Computed values

When gaseous InH3(AsH3)⁻ (doublet, rearranged, anion of: (arsine)trihydridoindium) is calculated with ωB97X-D3(BJ), the Hirshfeld partial charge on indium is 0.06 e and the spin population (Hirshfeld) of the indium atom is 0.17.